Simulation summary

With DFT (r2SCAN), we obtain for Ga_Tl in KTlO2 (space group R-3m, rhombohedral) (substituted fraction x = 1/13) a ΔE_sub of -2.36 eV.

With optB88-vdW, we obtain for Ga_Zn (site 3 of 4) in MgZn2O3 (space group Amm2, orthorhombic) (substituted fraction x = 1/8) (remark: doubtful: it includes the strain energy of another functional's geometry) a ΔE_sub of 0.69 eV.

Calculations on Sn_Ir in Ca5Ir3O12 (space group P-62m, hexagonal) (substituted fraction x = 1/6) with DFT (r2SCAN) yield a ΔE_sub of -2.41 eV.

Calculations on Mg_Si (site 2 of 2) in SiO2 (space group P-1, triclinic) (substituted fraction x = 1/12) with LAK (remark: doubtful: it includes the strain energy of another functional's geometry) yield a ΔE_sub of 7.06 eV.

With r²SCAN+rVV10, we obtain for Cu_As (6-fold site) in As2Se3 (space group C2/m, monoclinic) (substituted fraction x = 1/12) a ΔE_sub of 0.70 eV.

Calculations on In_Ga in Nb2GaC (space group R-3m, rhombohedral) (substituted fraction x = 1/7) with hybrid DFT (HSE06) yield a ΔE_sub of 0.44 eV.

Calculations on Ge_Ga (site 1 of 2) in BaSrGa2Al2 (space group P4mm, tetragonal) (substituted fraction x = 1/8) with PET-MAD-S 1.6 (machine-learned potential) yield a ΔE_sub of -0.14 eV.

Calculations on Sn_Ir in L10 VIr (space group P4/mmm, tetragonal) (substituted fraction x = 1/16) with optB88-vdW (remark: doubtful: it includes the strain energy of another functional's geometry) yield a ΔE_sub of 0.99 eV.

With DFT (PBEsol), we obtain for Cl_C (site 1 of 2) in Ti8C4N3O (space group R-3m, rhombohedral) (substituted fraction x = 1/8) a ΔE_sub of 2.69 eV.

Calculations on Na_Cd in CdIn2O4 (space group I41/amd, tetragonal) (substituted fraction x = 1/4) with BLYP (remark: doubtful: it includes the strain energy of another functional's geometry) yield a ΔE_sub of 0.60 eV.

Calculations on Sn_P (site 2 of 2) in CdP2 (space group Pna21, orthorhombic) (substituted fraction x = 1/16) with DFT (PBEsol) yield a ΔE_sub of 1.26 eV.

With rVV10, we obtain for Rh_W in tungstenite (WS2) (space group P63/mmc, hexagonal) (substituted fraction x = 1/8) (remark: doubtful) a ΔE_sub of 3.55 eV.

Calculations on Li substituting for Pd in Nb2Pd (space group P4/nmm) (1 in 8) with r²SCAN+D3(BJ)-ATM yield a ΔE_sub of 1.04 eV.

Calculations on Sb substituting for As (4-fold site) in Ca2Cu4GeAs3 (space group C222) (1 in 9) with DFT (PBEsol) yield a ΔE_sub of 0.41 eV.

Calculations on W substituting for Al in B2 RuAl (space group Pm-3m) (1 in 16) with r²SCAN+SOC yield a ΔE_sub of 0.28 eV.

With DFT (PBEsol), we obtain for Si_P (site 5 of 6) in Ga4P3As (space group Pm, monoclinic) (substituted fraction x = 1/12) a ΔE_sub of 1.63 eV.

Calculations on Bi_Sb in permingeatite (Cu3SbSe4) (substituted fraction x = 1/4) with DFT-LDA (remark: doubtful: it includes the strain energy of another functional's geometry) yield a ΔE_sub of -0.06 eV.

Calculations on Sn_Ge in InGeO3 (space group P-31m, trigonal) (substituted fraction x = 1/6) with hybrid DFT (HSE06) (remark: doubtful: it includes the strain energy of another functional's geometry) yield a ΔE_sub of 0.72 eV.

Calculations on Cd_Au in K3NaAu2Sb2 (space group Pm, monoclinic) (substituted fraction x = 1/8) with rev-vdW-DF2 (remark: doubtful: it includes the strain energy of another functional's geometry) yield a ΔE_sub of 0.68 eV.

Calculations on Ge substituting for P in chalcopyrite MgSiP2 (space group I-42d) (1 in 20) with hybrid DFT (HSE06) (remark: doubtful: it includes the strain energy of another functional's geometry) yield a ΔE_sub of 2.07 eV.

Calculations on Mn substituting for V in C15 TaV2 (space group Fd-3m) (1 in 16) with MS-PBEl (remark: doubtful: it includes the strain energy of another functional's geometry) yield a ΔE_sub of -0.85 eV.

Calculations on I_Se (site 2 of 3) in Mg2CdSe3 (space group Cc, monoclinic) (substituted fraction x = 1/18) with DFT (r2SCAN) yield a ΔE_sub of 2.05 eV.

With optB88-vdW, we obtain for As_In in L12 Pt3In (space group Pm-3m, cubic) (substituted fraction x = 1/8) (remark: doubtful: it includes the strain energy of another functional's geometry) a ΔE_sub of 1.35 eV.

Calculations on Zr_Ti in Ti2NbIn (space group Fm-3m, cubic) (substituted fraction x = 1/16) with DFT (PBEsol) yield a ΔE_sub of 0.25 eV.